First-principles data

ordered Zn0.5Hg0.5TiO3 [R3]
functional: DFT-PBEsol
formation enthalpy: -2.20 eV/atom

PbP2O6 [C2/m]
functional: hybrid DFT (HSE06)
formation enthalpy: -1.85 eV/atom

AgCuZnPbTe4 [I-4]
functional: r²SCAN+rVV10
formation enthalpy: -0.19 eV/atom

H4SnN2F2 [C2/m]
functional: HSE06+D3(BJ)
formation enthalpy: -1.06 eV/atom

In2SeI4 [I4/mmm]
functional: PET-OMat-S (machine-learned potential)
formation enthalpy: -0.37 eV/atom

Hg3PbS3Te [Pmn21]
functional: r²SCAN-L
remark: doubtful: it includes the strain energy of another functional's geometry
formation enthalpy: -0.24 eV/atom

TaZrB4 [P6/mmm]
functional: DFT-PBEsol
formation enthalpy: -0.91 eV/atom

VMoGe4 [C2/m]
functional: hybrid DFT (HSE06)
formation enthalpy: -0.15 eV/atom

ordered Mg0.25Cd0.75S [P-43m]
functional: DFT (r2SCAN)
formation enthalpy: -1.01 eV/atom

BaCuSn [Imm2]
functional: hybrid DFT (HSE06)
remark: doubtful: it includes the strain energy of another functional's geometry
formation enthalpy: -0.44 eV/atom

MgCu2GeTe3Se [Cm]
functional: DFT (r2SCAN)
formation enthalpy: -0.39 eV/atom

FrPdSe2 [Cmcm]
functional: DFT (r2SCAN)
formation enthalpy: -0.63 eV/atom

CaNiRuSi2 [I-4m2]
functional: DFT (r2SCAN)
formation enthalpy: -0.73 eV/atom

RaAl2H6 [R3m]
functional: r²SCAN+SOC
formation enthalpy: -0.08 eV/atom

ZrAu4Zn3 [P4/mmm]
functional: r²SCAN+SOC
formation enthalpy: -0.34 eV/atom

NiAuIn2 [R3m]
functional: hybrid DFT (HSE06)
formation enthalpy: 0.09 eV/atom

Na2PbGeS4 [I-42m]
functional: DFT (r2SCAN)
formation enthalpy: -0.89 eV/atom

SrScS2Cl [C2/m]
functional: r²SCAN+SOC
remark: doubtful: it includes the strain energy of another functional's geometry
formation enthalpy: -2.29 eV/atom

Sn2Ge3C [Cm]
functional: DFT-PBEsol
formation enthalpy: 0.35 eV/atom

HfNb2Se6 [P-31m]
functional: r²SCAN+D3(BJ)
formation enthalpy: -1.11 eV/atom

HfRh2Pd [P4/mmm]
functional: PET-OMAD-S (machine-learned potential)
formation enthalpy: -0.78 eV/atom

ordered Hf0.5Zr0.5Ta2 [F-43m]
functional: hybrid DFT (HSE06)
formation enthalpy: 0.12 eV/atom

Ti6Mo2Cu3Ni [I4mm]
functional: r²SCAN+rVV10
formation enthalpy: -0.14 eV/atom

Mn4C5 [I4/m]
functional: SCAN
remark: doubtful: it includes the strain energy of another functional's geometry
formation enthalpy: 0.58 eV/atom